First-principles data

[transition-state theory on rev-vdW-DF2//r2SCAN+rVV10] clean Ru(0001), reaction [C4H7O]* + Hf(MeCp)2Me(OMe) → Me* + [C4H7O]Hf(MeCp)2(OMe)* (Hf(MeCp)2Me(OMe) = methoxo(methyl)bis(methylcyclopentadienyl)hafnium) at a full inhibitor layer of butanal (bound by butanal → C4H7O* + ½ H2; 3.8 per nm²), at a gas pressure of 10 Pa, in a 1.57 nm² simulation cell (remark: not checked against measurements; a product has no bond to the surface, and might desorb; an unconfirmed saddle; the product can fall back, so it assumes a further step that takes 1 s; with estimated vibrations): log10 of the net turnover frequency in s⁻¹ at 150 °C, neglecting competing reactions = -13.6, log10 of the net turnover frequency in s⁻¹ at 250 °C, neglecting competing reactions = -11.9, log10 of the net turnover frequency in s⁻¹ at 350 °C, neglecting competing reactions = -10.7
[transition-state theory on HSE06-D3(BJ)//r2SCAN+rVV10] methylated amorphous SiO2 (a model of SiOCH), with 2.8 Si-CH3 and 1.4 OH per nm², reaction benzaldehyde → C7H6O(CH3)* (in which the surface's Si-C bond parts, with what it took from the surface in brackets), 1.45 nm² cell, gas at 10 Pa (remark: r2SCAN+rVV10 missed its lab check on sticking probabilities; a lower, reacted state exists; one patch of a glass that a learned potential made; the slab may have a lower form; with estimated vibrations): log10 of the net turnover frequency in s⁻¹ at 150 °C, neglecting competing reactions = -28.5, log10 of the net turnover frequency in s⁻¹ at 250 °C, neglecting competing reactions = -23.3, log10 of the net turnover frequency in s⁻¹ at 350 °C, neglecting competing reactions = -19.8, log10 of the net turnover frequency in s⁻¹ at 450 °C, neglecting competing reactions = -17.2
[transition-state theory on optB88-vdW//r2SCAN+rVV10] clean W(110), reaction [C2H5S]* + Hf(NMe2)4 → NMe2* + [C2H5S]Hf(NMe2)3 (Hf(NMe2)4 = tetrakis(dimethylamido)hafnium) at a full inhibitor layer of diethyl sulfide (bound by Et2S → C2H5S* + C2H5*; 2.7 per nm²), at a gas pressure of 10 Pa, in a 1.48 nm² simulation cell (remark: not checked against measurements; from a constrained structure, not a true saddle; the constraint may raise the top; with estimated vibrations): log10 of the net turnover frequency in s⁻¹ at 150 °C, neglecting competing reactions = -21.6, log10 of the net turnover frequency in s⁻¹ at 250 °C, neglecting competing reactions = -18.6, log10 of the net turnover frequency in s⁻¹ at 350 °C, neglecting competing reactions = -16.6
[transition-state theory on rev-vdW-DF2//r2SCAN+rVV10] amorphous Al2O3 surface bearing 7.2 OH groups per nm², reaction O-H* + GaMe3 → O-GaMe2* + CH4 (GaMe3 = trimethylgallium) at a full inhibitor layer of (dimethylamino)trimethylsilane (bound by SiMe3(NMe2) + H* → SiC3H9* + C2H7N; 2.7 per nm²), less one molecule per cell,, at a gas pressure of 10 Pa, in a 1.11 nm² simulation cell (remark: not checked against measurements; one patch of a glass that a learned potential made; the slab has a lower form; with estimated vibrations): log10 of the net turnover frequency in s⁻¹ at 150 °C, neglecting competing reactions = 4.4, log10 of the net turnover frequency in s⁻¹ at 250 °C, neglecting competing reactions = 3.9, log10 of the net turnover frequency in s⁻¹ at 350 °C, neglecting competing reactions = 3.0
[transition-state theory on optB88-vdW//r2SCAN+rVV10] a-Si3N4 with 4.3 NH2/nm² and 4.3 NH/nm², reaction [C2H2N3]* + MoO2Cl2 → Cl* + [C2H2N3]MoO2Cl at a full inhibitor layer of 1,2,4-triazole (bound by triazole + NH2* → C2H2N3* + NH3; 3.4 per nm²), at a gas pressure of 10 Pa, in a 1.16 nm² simulation cell (remark: not checked against measurements; an unconfirmed saddle; its edge-sharing tetrahedra may be unusually reactive; one patch of a glass that a learned potential made; the slab has a lower form; with estimated vibrations): log10 of the net turnover frequency in s⁻¹ at 250 °C, neglecting competing reactions = -5.9, log10 of the net turnover frequency in s⁻¹ at 400 °C, neglecting competing reactions = -4.7, log10 of the net turnover frequency in s⁻¹ at 550 °C, neglecting competing reactions = -3.9